When MgAl₄Te₇ [C2] is calculated with HSEsol, of the electrons alone, at long wavelengths, the birefringence is 0.045 and the refractive index is 2.609.
We ran phonons alone in r2SCAN, at 300 K on terbium monoarsenide [Fm3̄m] and found that its mean free path of electrons at 300 K in r2SCAN is 27.1 nm.
We ran r2SCAN on ZnSi₃P₂ [I4̄m2] and found that its net magnetic moment is 0.00 μB per atom.
We ran r2SCAN+rVV10 on ordered Mg₀.₅Cd₀.₅Sb₂ [P2₁] and found that its density is 4.86 g/cm³, its energy above competing phases is 63 meV/atom and its cohesive energy is 2.47 eV/atom.
We ran r2SCAN+rVV10 on SiCO₄(101) surface [I4̄] and found that its surface energy is 1.10 J/m².
We ran HSE06 on MgMo₂N₂S₂ [P3̄m1] and found that its volume is 14.0 Å³ per atom.
When Li₂Cu₉NiGa₄S₁₆ [I4̄2m] is calculated with r2SCAN, the shear modulus is 24 GPa and the Young's modulus is 65 GPa.
When B1 calcium monotelluride (temperature: 300) is calculated with Boltzmann equation in r2SCAN, the mean lattice thermal conductivity in r2SCAN at 300 K is 10.0 W/(m K), the lattice thermal conductivity in its worst direction at 300 K by the Boltzmann equation in r2SCAN is 10.01 W/(m K), the ratio of the best direction's lattice thermal conductivity to the worst's at 300 K by the Boltzmann equation in r2SCAN is 1.00, the mean width of the phonons, as a share of their frequency, at 300 K by the Boltzmann equation in r2SCAN is 1.42 % and the share of the lattice thermal conductivity that is tunnelling between modes at 300 K by the Boltzmann equation in r2SCAN is 0.51 %.
When HgBeTe2 [Pna21] (carriers: both) is calculated with HSE06 with spin-orbit coupling where it matters, the mean electron effective mass is 0.31 electron masses.
We ran r2SCAN+rVV10 on selenious anhydride [Pna2₁] and found that its highest vibration at Γ, without the longitudinal shift is 987 cm⁻¹, its strongest Raman line between 700 and 1400 cm⁻¹ is 926 cm⁻¹, its scattering efficiency of the strongest Raman line between 700 and 1400 cm⁻¹ is 915.1 10⁻⁹ per cm and steradian, its share of the strongest Raman line between 700 and 1400 cm⁻¹ in the spectrum's area is 36 % and its scattering efficiency of all the Raman lines between 700 and 1400 cm⁻¹, longitudinal ones aside is 989.8 10⁻⁹ per cm and steradian.
We ran r2SCAN+rVV10 on Ge₄O₃F₉ [R3] and found that its calculated band gap is 0.00 eV.
We ran HSE06 on Zn₂PN₃ [Cmc2₁] and found that its formation energy is -0.47 eV per atom.
We ran r2SCAN on WRh2 [Immm] and found that its shear modulus is 134 GPa and its Young's modulus is 351 GPa.
We ran r2SCAN with the gap of HSE06, with independent particles on perovskite BiRhO₃ and found that its film's extinction coefficient k at 248 nm is 1.02 and its film's refractive index n at 248 nm is 2.91.
We ran r2SCAN on Mg₂IrAg [Fm3̄m] and found that its lowest plasma frequency of any direction is 6.39 eV, its highest plasma frequency of any direction is 6.39 eV, its plasma frequency along a is 6.39 eV, its plasma frequency along b is 6.39 eV, its plasma frequency along c is 6.39 eV and its root-mean-square Fermi velocity is 8.65 10⁵ m/s.
When Ge₄Mo₃N₉ [Pm] is calculated with r2SCAN, the volume is 11.4 Å³ per atom.
When Ba₂Sn₃O₈ [R3̄m] is calculated with r2SCAN, the net magnetic moment is 0.00 μB per atom.
When FeIn₃O₆ [Ia3̄] (temperature: 300, grain: 50) is calculated with Boltzmann equation in PET-OMat, on a structure that the potential relaxed and DFT didn't, the mean lattice thermal conductivity in grains of 50 nm at 300 K by the Boltzmann equation in a learned potential is 3.47 W/(m K).
We ran r2SCAN+rVV10 on PbSn₂S₅ [Pnma] and found that its formation energy is -0.53 eV per atom.
We ran HSE06 on ordered LaGa₀.₅Al₀.₅O₃ [P2₁/c] (temperature: 300) and found that its lattice thermal conductivity in its best direction at 300 K by the Boltzmann equation in HSE06 is 5.10 W/(m K), its mean lattice thermal conductivity with one isotope of each element at 300 K by the Boltzmann equation in HSE06 is 4.48 W/(m K), its share of the heat-carrying phonons' scattering that is by four-phonon collisions at 300 K by the Boltzmann equation in HSE06 is 11.5 %, its free path beyond which half of the heat is carried at 300 K by the Boltzmann equation in HSE06 is 13.2 nm, its lattice thermal conductivity along a at 300 K by the Boltzmann equation in HSE06 is 4.74 W/(m K) and its lattice thermal conductivity along b at 300 K by the Boltzmann equation in HSE06 is 3.86 W/(m K).
When SnBi3 [Im-3m] is calculated with r2SCAN+rVV10, the spin polarisation of the current, negative for the minority spin is 0.00 %, the root-mean-square Fermi velocity is 12.99 10⁵ m/s, the lowest plasma frequency of any direction is 8.22 eV, the resistivity times mean free path is 10.1 10⁻¹⁶ Ω m², the resistivity times mean free path, along the best axis is 10.1 10⁻¹⁶ Ω m² and the resistivity times mean free path, along the worst axis is 10.1 10⁻¹⁶ Ω m².
When YNi₄In₃O₁₄ [R3̄m] is calculated with r2SCAN+U, the density is 6.59 g/cm³ and the energy above competing phases is 56 meV/atom.
When Ga2V3O8 [C2/c] is calculated with HSE06 (remark: without scattering by spins), the lattice thermal conductivity along a at 300 K by the Boltzmann equation in HSE06 is 21.96 W/(m K), the lattice thermal conductivity along b at 300 K by the Boltzmann equation in HSE06 is 14.57 W/(m K), the lattice thermal conductivity along c at 300 K by the Boltzmann equation in HSE06 is 22.87 W/(m K), the mean lattice thermal conductivity with one isotope of each element at 300 K by the Boltzmann equation in HSE06 is 19.89 W/(m K) and the lattice thermal conductivity in its best direction at 300 K by the Boltzmann equation in HSE06 is 23.30 W/(m K).
We ran r2SCAN0 on Ca₅Hg₆O₁₁ [Cmcm] and found that its calculated least direct gap is 4.79 eV, its density is 5.70 g/cm³ and its energy above competing phases is 76 meV/atom.
We ran PBEsol on PbNb₆S₈ [P3̄] and found that its density is 6.46 g/cm³ and its states at Fermi level is 0.16 per eV per atom.
We ran HSEsol on CsSr2I5 [Cmcm] and found that its formation energy is -1.85 eV per atom.
We ran Meep, on r2SCAN on Al₄B₉ [R3̄m] and found that its contrast of the mask's dense lines is 96.5 % and its mask's difference in best focus between two pitches is 5.2 nm.
When Ta3N4 [I-4m2] is calculated with r2SCAN+rVV10, the volume is 10.8 Å³ per atom.
We ran Boltzmann equation in PBEsol on CaSn₄Te₅ [I4/m] (temperature: 300) and found that its mean lattice thermal conductivity at 300 K by the Boltzmann equation in PBEsol is 2.29 W/(m K), its lattice thermal conductivity in its worst direction at 300 K by the Boltzmann equation in PBEsol is 2.00 W/(m K), its ratio of the best direction's lattice thermal conductivity to the worst's at 300 K by the Boltzmann equation in PBEsol is 1.44, its mean width of the phonons, as a share of their frequency, at 300 K by the Boltzmann equation in PBEsol is 3.66 % and its share of the lattice thermal conductivity that is tunnelling between modes at 300 K by the Boltzmann equation in PBEsol is 12.27 %.
When Y4In2O9 [Cmc21] (wavelength: 213, thickness: 1200, diameter: 40, bias: 3, gap: HSE06, bands: semilocal) is calculated with a photodiode's simulation (drift-diffusion, with HSE06's gap and AMSET on r2SCAN's bands), the photodiode bandwidth is 10.72 GHz, the quantum efficiency at 213 nm is 100 %, the bandwidth-efficiency product is 10.72 GHz and the saturation current density is 1426.5 A/cm².
When CdAl₃SiN₅ [P2₁] is calculated with HSE06, the calculated band gap is 3.99 eV.
When Sr2Al2TiGeO6(BO3)2 [P-3] (temperature: 300) is calculated with Boltzmann equation in PET-MAD, on a structure that the potential relaxed and DFT didn't, the share of the lattice thermal conductivity that is tunnelling between modes at 300 K by the Boltzmann equation in a learned potential is 11.10 %, the share of the heat-carrying phonons' scattering that is by four-phonon collisions at 300 K by the Boltzmann equation in a learned potential is 9.1 %, the free path beyond which half of the heat is carried at 300 K by the Boltzmann equation in a learned potential is 9.9 nm, the lattice thermal conductivity along a at 300 K by the Boltzmann equation in a learned potential is 5.58 W/(m K), the lattice thermal conductivity along b at 300 K by the Boltzmann equation in a learned potential is 5.58 W/(m K) and the lattice thermal conductivity along c at 300 K by the Boltzmann equation in a learned potential is 1.80 W/(m K).